Simulation summary

At the r2SCAN on r2SCAN+rVV10 geometries level, a surface O atom (bonded to H and Si, and to Al of the adsorbate; 0.1 Å below the adsorbate-free surface's top heavy atom) beside the adsorbed product of the step O-H* + O-AlCl2* → (O)2AlCl* + HCl (earlier: AlCl3 monomer binds at O-H and loses Cl as HCl) on α-cristobalite SiO2(101) surface with 4.9 single silanol groups per nm² (adsorbate coverage of 0.61 per nm²) (remark: the product may have lower forms) shows a ground-state q_Bader(O) of -1.53 e and a Bader charge of O with the core hole (hole charge included) of -0.90 e.